Sn2C3Si3 (Cmm2, no. 35) by HSE06 -> V/N 15.6 A^3/atom
intermetallic SrCa2Ga (P4/mmm, no. 123) by PET-OMat-S (machine-learned potential) -> V/N 35.9 A^3/atom